{"formula": "diamond cubic Si", "sg": "Fd-3m", "case": "Bi on Si's site next to Bi on Si's site, net spin 1 μB at charge +1 and 0 μB at charge 0", "xc": "DD-r²SCAN", "remark": "one charge is never the lowest (negative U); it has rearranged away from the named sites; the pair isn't bound at some charges", "(0/+) charge transition level above the VBM [eV]": 0.83, "(0/+) charge transition level below the CBM [eV]": 0.32}
{"formula": "amorphous Ga-Zn-O with Ga:Zn = 1:1", "case": "O atom (bonded to 1 Ga and 2 Zn at 1.81 to 1.98 Å) (the higher in coupling of 2 such), pristine, quenched model 5", "xc": "r²SCAN with semicore states", "remark": "such values missed their lab check; a learned potential made the glass", "electric quadrupole coupling constant C_Q of the O-17 nucleus [MHz]": 5.26}
{"formula": "substitutional zinc (Zn_Al) near the interface in an amorphous Al₂O₃-on-InGaZn₄O₇ stack, both layers amorphous", "case": "a-Al₂O₃ side, 1.9 Å from interface 2, site with 5 O nearest neighbors", "xc": "HSE06 hybrid DFT", "remark": "one site in one model; a metastable level; the glass itself may hold the carrier; not converged with the cell's size; this method missed its lab check; includes rebonding", "vertical charge transition level above the VBM of amorphous InGaZn₄O₇ (charge 0 → -1) [eV]": 2.17, "Franck-Condon relaxation energy in charge state -1 after the vertical transition from 0 [eV]": 1.58, "mass-weighted distortion ΔQ (0/-1) [amu^½ Å]": 6.6}
{"formula": "elementary step SiCl₃OCH(CH₃)₂* → SiCl₂OCH(CH₃)₂* + Cl* at the Si/Ti-terminated (0001) surface of Ti₅Si₃", "xc": "harmonic transition-state theory on RPBE//rev-vdW-DF2", "remark": "the program warned about an electronic state; an earlier saddle may be higher; further bonds break past the saddle", "log10(k1/s⁻¹), forward step, T = 200 °C": 13.0, "log10(k1/s⁻¹), forward step, T = 300 °C": 13.0, "log10(k1/s⁻¹), forward step, T = 400 °C": 12.9, "common logarithm of the rate constant of the back reaction in s⁻¹ per site, at 300 °C and unit coverages": -5.0, "reactive sticking coefficient at 300 °C (log10)": 0.0}
{"formula": "O-deficient site (V_O) with added F close to the a-ZrO₂/a-Al₂O₃ interface", "case": "d_int = 0.1 Å (in a-Al₂O₃, from interface #1)", "xc": "HSE06 hybrid DFT", "remark": "one site in one model; the defect moves or rebonds away from this site", "net spin magnetic moment in charge state +1 [μB]": 0.00, "F–Al bond length, the shortest bond of the F atom, in charge state +1 [angstrom]": 1.892, "net atomic charge on the F atom from IAO population analysis, charge state +1 [e]": -0.49}
{"formula": "diamond-cubic germanium", "sg": "Fd3̄m, No. 227", "case": "In at a substitutional site paired with Si at a substitutional site, at the measured lattice, charge -1, C3v symmetry, local vibrational mode: the 2nd highest of 2, mainly a stretch of In-Si", "xc": "HSE06 hybrid DFT", "harmonic mode frequency ω (64-site supercell, Brillouin zone sampled at one point) [cm-1]": 372}
{"formula": "bulk solid FeF₃", "sg": "R-3c", "case": "etch reaction FeF3(s) + HBr(g) → FeF2Br(g) + HF(g)", "xc": "HSE06-D3(BJ)//r²SCAN+rVV10", "remark": "only r2SCAN+rVV10 has a lab check's verdict", "overall reaction energy per atom removed [eV]": 2.15}
{"formula": "bulk solid GaF₃", "sg": "R-3c", "case": "etch reaction GaF3(s) + 2 H2O(g) → GaF(OH)2(g) + 2 HF(g)", "xc": "RPBE//r²SCAN+rVV10", "remark": "only r2SCAN+rVV10 has a lab check's verdict", "overall reaction energy per atom removed [eV]": 1.55}
{"formula": "amorphous In-Ga-Zn oxide (In:Ga:Zn = 4:2:3)", "case": "O atom (bonded to 1 In, 1 Ga and 1 Zn; 2.76 Å from the defect) at an O vacancy holding two H (charge 0; as two H on metals; the missing O was bonded to 1 In, 1 Ga and 2 Zn; nearest metals Ga at 1.6 Å, Zn at 1.9 Å, In at 2.5 Å, Zn at 2.7 Å and Zn at 3.4 Å)", "xc": "r2SCAN meta-GGA", "remark": "not checked against measurements; a learned potential made the glass; with the core hole its sign may differ", "initial-state O 1s core-level binding energy shift relative to the O average in the defect-free film [eV]": 0.22, "defect-induced initial-state shift in the O 1s binding energy of the same atom [eV]": -0.05}
{"formula": "O₂* → 2 O* on hfac-precovered Rh(211) (1.7 hfac nm⁻²)", "case": "1.78 nm² cell, hfac: hexafluoroacetylacetonate", "xc": "RPBE//rev-vdW-DF2", "remark": "the layer has a lower arrangement that the search missed; the search may have missed a lower arrangement of the layer; any barrier to entering the layer is left out", "energy of the activated complex relative to the reactant in the gas phase [eV]": -1.03}
{"formula": "Nb2N", "sg": "P-31m", "case": "Li on Nb's site", "xc": "r2SCAN meta-GGA", "remark": "not checked against measurements", "solution energy of Li relative to bulk Li and bulk Nb [eV]": 1.18}
{"formula": "CH2CHCH2O adsorbed on Ni(111)", "xc": "rev-vdW-DF2", "minimum adsorbate–surface C–Ni distance [angstrom]": 2.00, "minimum adsorbate–surface O–Ni distance [angstrom]": 1.93, "longest C-H bond length in the adsorbate [angstrom]": 1.12, "longest carbon-carbon bond length in the adsorbate [angstrom]": 1.52, "adsorbate C–O bond length [angstrom]": 1.45}
{"formula": "reaction SiH3Cl* → SiH3* + Cl* on Si-terminated IrSi(011) (axes b < a < c) precovered with 4.4 PF3 per nm²", "case": "slab cell with a surface area of 1.57 nm²", "xc": "r²SCAN+rVV10//rev-vdW-DF2", "remark": "not checked against measurements; an adsorbed state may be short-lived", "ΔEr (each adsorbed species calculated separately) [eV]": -0.98}
{"formula": "Hf(NH₃)I(ads) → HfI(ads) + NH₃(ads) on mixed-terminated (Hf/N) HfN(100)", "xc": "harmonic transition-state theory on optB88-vdW//rev-vdW-DF2", "remark": "the same calculation in rev-vdW-DF2 missed its lab check on barriers; the saddle is mainly another motion than the bond's breaking", "log10(k1/s⁻¹), forward step, T = 200 °C": 4.9, "log10(k1/s⁻¹), forward step, T = 300 °C": 6.1, "log10(k1/s⁻¹), forward step, T = 400 °C": 7.0, "common logarithm of the rate constant of the back reaction in s⁻¹ per site, at 300 °C and unit coverages": 7.1}
{"formula": "short-circuited metal-insulator-metal stack (metal: Ta(110), insulator: wurtzite ZnO(0001))", "case": "8 cation planes thick, bcc Ta strained to fit the film, single domain, planes counted from the interface that the polarization points away from", "xc": "r²SCAN+rVV10", "remark": "not checked against measurements; an electrode reconstructed; an interface reacted", "Fermi-level density of states of cation layer 1 [per eV per cation]": 0.088, "Fermi-level density of states of cation layer 2 [per eV per cation]": 0.016, "Fermi-level density of states of cation layer 3 [per eV per cation]": 0.011, "Fermi-level density of states of cation layer 4 [per eV per cation]": 0.0077, "Fermi-level density of states of cation layer 5 [per eV per cation]": 0.0058, "Fermi-level density of states of cation layer 6 [per eV per cation]": 0.0088}
{"formula": "the reactant complex of the gas-phase ligand exchange Pt(acac)2 + AlI3 → Pt(acac)I + Al(acac)I2", "case": "singlet; acac: acetylacetonate", "xc": "ωB97M-V//ωB97X-D3(BJ)", "remark": "not checked against measurements", "enthalpy minus the summed enthalpies of the isolated reactants, all at 298 K [kJ/mol]": -120.3}
{"formula": "amorphous In-Zn-O with In:Zn = 5:1", "case": "In atom (bonded to 5 O; 3.09 Å from the defect) at interstitial H (charge +1; as a hydroxyl; nearest metals Zn at 2.5 Å, Zn at 2.5 Å, In at 2.7 Å, In at 2.7 Å and In at 2.8 Å)", "xc": "r2SCAN meta-GGA", "remark": "such values missed their lab check, which had only other elements; a learned potential made the glass", "C_Q(¹¹⁵In) [MHz]": -246, "electric field gradient asymmetry parameter": 0.60}
{"formula": "amorphous In-Ga-O with In:Ga = 2:1", "case": "In atom (bonded to 5 O; 2.50 Å from the defect) at interstitial H (charge -1; as H on metal; nearest metals Ga at 1.5 Å, In at 2.5 Å, Ga at 2.6 Å, Ga at 3.1 Å and In at 3.4 Å)", "xc": "r2SCAN meta-GGA", "remark": "not checked against measurements; a learned potential made the glass; usually not the lowest form at this charge; includes a lasting rearrangement of the glass; without the cell's charged background, about 0.2 eV higher per unit of positive charge; with the core hole its sign may differ", "initial-state In 1s core-level binding energy shift relative to the In average in the defect-free film [eV]": 0.05, "defect-induced initial-state shift in the In 1s binding energy of the same atom [eV]": 0.04}
{"formula": "alpha-quartz germanium dioxide", "sg": "P3₁21, No. 152", "case": "substitutional Y on the Ge site paired with substitutional Y on the Ge site, charge -1, spin 1/2, about C1 symmetry, nucleus: O with 2 Ge at 1.77 to 1.93 Å and 1 Y at 2.37 Å, part of the defect, 2.42 Å from the atom with the most spin", "xc": "DD-PBE0 on HSE06 geometries", "remark": "this charge is never the stable one", "¹⁷O Fermi contact term [MHz]": -9.62, "¹⁷O dipolar hyperfine coupling T (A∥ = a_iso + 2T) [MHz]": -9.13, "spin-up minus spin-down electron count in the atom's Voronoi cell [electrons]": 0.046}
{"formula": "ordered Ga₀.₇₅Al₀.₂₅P", "sg": "P4̄3m, No. 215", "case": "substitutional Ru on the Ga site, alloy with ordered site occupancies", "xc": "r²SCAN with HSE06 band edges", "remark": "less sure for a partly filled d or f shell", "(0/+) charge transition level above the VBM [eV]": 0.94, "(0/+) charge transition level below the CBM [eV]": 1.35, "(-/0) charge transition level above the VBM [eV]": 1.53, "(-/0) charge transition level below the CBM [eV]": 0.75}
{"formula": "CuAu-I ordered InGaAs2", "sg": "P-4m2", "case": "Be on Ga's site next to Si on In's site, In and Ga in alternate (001) planes (the real alloy is mostly random), charge 0, atom: As with 1 Si at 2.40 Å, 1 Be at 2.41 Å, 1 Ga at 2.53 Å and 1 In at 2.65 Å, 2.4 Å from the defect", "xc": "HSE06 ΔSCF on r²SCAN geometries", "remark": "such values missed their lab check; one k-point can split like atoms by about 0.3 eV", "ΔEB(As 3d) relative to the perfect crystal [eV]": 0.23}
{"formula": "adsorbate-free Ru(0001)", "case": "reaction CoCp2 → Co(C5H5)* + C5H5* (dissociative adsorption), in-plane supercell area 1.01 nm²", "xc": "r²SCAN+rVV10", "remark": "this method missed its lab check on barriers; a lower path may exist; the saddle may be that of another motion", "surface reaction barrier from the adsorbed reactant, E_act [eV]": 0.47, "transition-state energy relative to the separated reactants [eV]": -1.45, "energy barrier of the reverse step [eV]": 2.73}
{"formula": "ordered Ga₀.₁₂₅Al₀.₈₇₅N", "sg": "Cm, No. 8", "case": "substitutional K on the Al site, ordered alloy, Wyckoff position 2a, coordinated by 4 N at an average distance of 1.90 Å", "xc": "HSE06 hybrid DFT", "dNN(K–N) at q = +2 [angstrom]": 2.34, "displacement of K from the lattice site in charge state +2 [angstrom]": 0.02, "dNN(K–N) at q = +1 [angstrom]": 2.34, "displacement of K from the lattice site in charge state +1 [angstrom]": 0.08, "dNN(K–N) at q = 0 [angstrom]": 2.32, "displacement of K from the lattice site in charge state 0 [angstrom]": 0.17}
{"formula": "B2H6 adsorbed on α-cristobalite SiO2(101) with 4.9 F per nm²", "case": "coverage 0.61 per nm², intact", "xc": "ωB97M-V//r²SCAN+rVV10", "remark": "not checked against measurements", "Ead (negative values indicate attraction to the surface) [eV]": -0.27}
{"formula": "Cu", "sg": "Fm-3m", "case": "solute Ge on the (100) surface, unreconstructed, with the step along [011], on the vicinal (9 -1 1) surface with terraces 11.4 Å wide, one Ge per 7.6 Å of step, with Ge as an adatom on the terrace", "xc": "DFT (PBEsol)", "remark": "converged only to about 0.04 eV", "change in work function (Φ − Φ_clean) [eV]": 0.06}
{"formula": "hydroxylated hexagonal (wurtzite) ZnO(101̄0) with terminal OH at 3.0, bridging OH at 3.0 and H₂O at 3.0 per nm²", "case": "surface O atom (bonded to H, and to Mo of the adsorbate; donating an H bond to O; 2.3 Å above the adsorbate-free surface's top heavy atom) beside reacted MoO2Cl2 (split into ClHMoO3 (with OH from the slab, with no bond to the surface) and Cl (on Zn)), surface coverage 0.75 nm⁻²", "xc": "r²SCAN on r²SCAN+rVV10 geometries", "remark": "other products may be lower; less sure, as electrons probably drifted into a level that the hole pulls down", "final-state Bader charge of O, including the core-hole charge [e]": -0.74}
{"formula": "surface step TaF_ads → Ta_ads + F_ads on Al₃Ta(110) (Al-terminated) with 9.3 C per nm² preadsorbed", "case": "slab cell with a surface area of 1.4 nm²", "xc": "harmonic transition-state theory on r²SCAN+rVV10//rev-vdW-DF2", "remark": "the same calculation in rev-vdW-DF2 missed its lab check on clean surfaces' barriers; the surface itself rearranges; the layer rearranges into a lower form than its reference; an adsorbed state may be short-lived; the layer has a lower arrangement that the search missed; the barrier may be too high, as the path starts above the reactants' lowest state; the saddle has no imaginary mode on a rigid slab; counts from the reactant's rearranged layer; the top may be too high, as its layer is in a higher form than the reactant's; the search may have missed a lower arrangement of the layer; may include a further rebuilding of the surface; the barrier may be too low, as DFT didn't follow the whole path", "log10(k1/s⁻¹), forward step, T = 200 °C": -6.8, "log10(k1/s⁻¹), forward step, T = 300 °C": -3.5, "log10(k1/s⁻¹), forward step, T = 400 °C": -1.1}
{"formula": "O vacancy at the 180° domain wall on (010) in polar orthorhombic (Pca2₁) HfO₂", "case": "with the tetragonal pattern kept and the polar layers in register, at -2% biaxial strain across the polar axis, charge 0, defect at (0.25, 0.75, 0.25) of the non-polar parent's cell, 3-fold O site, one defect per 52 Å² of wall", "xc": "r²SCAN+rVV10", "remark": "not checked against measurements", "Eb to the domain wall (positive if attractive) [eV]": 0.068, "absolute difference in defect energy between the two domains [eV]": 0.000}
{"formula": "amorphous In-Zn-O with In:Zn = 1:2", "case": "O atom (neighbours In at 2.05 Å (which has 5 O), Zn at 2.07 Å (5 O), In at 2.07 Å (6 O), Zn at 2.31 Å (4 O); 2.65 Å from the defect) at interstitial H (charge -1; as H on metal; nearest metals Zn at 1.7 Å, Zn at 1.8 Å, In at 2.9 Å, Zn at 3.0 Å and Zn at 3.2 Å)", "xc": "r2SCAN meta-GGA", "remark": "such values missed their lab check; a learned potential made the glass; usually not the lowest form at this charge", "electric quadrupole coupling constant C_Q of the O-17 nucleus [MHz]": -2.43, "electric field gradient asymmetry parameter": 0.75}
{"formula": "beta-silicon nitride", "case": "Si-on-N antisite paired with interstitial H, at the N site with 3 Si neighbors (average distance 1.74 Å), spin moment 0 μB in the +2 charge state and 1 μB in the +1 charge state, with the +2 charge state in a metastable structure", "xc": "r2SCAN meta-GGA", "remark": "one charge is never the lowest (negative U); the pair isn't bound at some charges; such values missed their lab check", "emission FWHM at 0 K for electron capture in charge state +2 [eV]": 0.65}
{"formula": "gas-phase dissociative electron attachment e⁻ + triaz → (CH3)2CHNN⁻ (as loosely held pieces) + NiPr", "case": "parent molecule: the neutral radical of the 1,3-diisopropyltriazenido ligand", "xc": "CCSD(T)//ωB97X-D3(BJ)", "remark": "not checked against measurements", "reaction threshold energy from thermochemistry at 0 K [eV]": 0.93}
{"formula": "ZrC (zirconium carbide)", "sg": "Fm3̄m, No. 225", "case": "vacancy-mediated migration of Si, on the C sublattice, in a pair with one C vacancy", "xc": "r2SCAN meta-GGA", "QTAIM (Bader) net atomic charge of Si at the saddle point [e]": -0.36, "Si magnetic moment at the saddle point [μB]": 0, "relaxation volume at the saddle point [Å^3]": 16.4, "minimum Si-C distance at the transition state [angstrom]": 2.09, "minimum Si-Zr distance at the transition state [angstrom]": 2.35}